DFT results

Task: estimate the ωB97M-V with measured sublimation enthalpies result for the reaction 1/2 [NiCl2]2(g) + 1/3 B2H6(g) → Ni(s) + 2/3 BCl3(g) + H2(g) (remark: this method missed its lab check).
Answer: reaction enthalpy at 298 K -1.52 eV